First-principles data

ordered BiSbSe0.5S0.5Te2, atomically thin sheet by PBEsol (remark: doubtful: the cell and its end members may not have kept one structure) -> mixing enthalpy ΔH_mix with respect to BiSbSeTe2 and BiSbSTe2 in the same 2D structure -0.096 meV/atom
Bi4Sb4Se3STe8, sheet by PBEsol (remark: doubtful: the cell and its end members may not have kept one structure) -> mixing enthalpy ΔH_mix with respect to BiSbSeTe2 and BiSbSTe2 in the same 2D structure -0.053 meV/atom